formula & symmetry & case & method & remark & E_form [eV] \\
\hline
GeSi2N4 & Cc & V_N⁰ (site 3 of 4), 28-atom supercell, elemental reference states & DFT-LDA & doubtful: it includes the strain energy of another functional's geometry & 5.7 \\
CuAu-ordered GaAs0.5Sb0.5 & - & V_Sb⁰, 32-atom supercell, elemental reference states & DFT (PBE) & - & 2.3 \\
In2Ga3AlP6 & P1 & V_Ga⁰ (site 3 of 3), 24-atom supercell, elemental reference states & MACE-MPA-0 (machine-learned potential) & - & 3.0 \\
α-titanium & - & B_i⁰, 36-atom supercell, elemental reference states & r2SCAN+rVV10 & doubtful: it includes the strain energy of another functional's geometry & -0.4 \\
Ga2AlPSb2 & P3m1 & V_Al⁰, 24-atom supercell, elemental reference states & PET-OMat-S (machine-learned potential) & - & 2.4 \\
ordered Ge0.25Si0.75O2 & P-4 & V_Si⁰ (site 1 of 2), 24-atom supercell, elemental reference states & DFT (PBE) & doubtful: it includes the strain energy of another functional's geometry & 14.3 \\
TiGeO4 & Cmmm & V_O⁰ (next to 1 Ge and 2 Ti), 24-atom supercell, elemental reference states & DFT-LDA & doubtful: it includes the strain energy of another functional's geometry & 4.9 \\
ordered AlP0.8As0.2 & R3m & V_P⁰ (site 1 of 4), 30-atom supercell, elemental reference states & PBEsol+D3 & doubtful: it includes the strain energy of another functional's geometry & 4.2 \\